DFT results

[DFT (r2SCAN)] Ba2Pt3InGa4 (No. 115): volume = 22 Å³/atom
[DFT (r2SCAN)] Ag7Zn2InSb2 (No. 65): volume = 19 Å³/atom